Q: What does r2SCAN molecular dynamics give for a recoiling Si atom in Si2N2O (sinoite structure, axes c < b < a, bonded to 3 N and 1 O, 200-atom cell at 0 K, kicked along [0.4 -1 0.14], 32° from pointing at a bonded neighbour, on a line that passes 0.5 Å from the Si atom 3.0 Å ahead, one trajectory after a recoil of 56.3 eV)?
A: The minimum O–Si distance reached in the cell is 1.32 angstrom and the closest approach between any two silicon atoms in the cell is 1.67 angstrom.